Simulation summary

Crystal; System; Theory; Remark; Density of atomic contacts across the interface between film-side Zr and electrode-side Ir [per nm²]; Closest Zr(film)···Ir(electrode) contact [Å]; Average Zr(film)–Ir(electrode) contact distance [Å]
short-circuited Ir(111)/Hf0.5Zr0.5O2(111)/Ir(111) capacitor with the film in the ferroelectric Pca2_1 phase; 6 cation planes thick, ordered alloy, fcc Ir strained to fit the film, abrupt single-domain model, polarization counted from cubic fluorite, with 1 O added for each outermost cation at its top interface, polarized toward the top interface, at the interface that the polarization points away from; r2SCAN+rVV10; not checked against measurements; 13.3; 3.07; 3.41